Computed values

C at the Σ7 (0001) twist GB in hcp Ru, most stable site, solute coverage of 1 atom per 1.33 nm²; DFT (r2SCAN); shortest C-Ru distance from the solute: 1.97 Å; Bader charge of the C solute: -0.86 e; Voronoi volume of the C solute: 9.1 Å³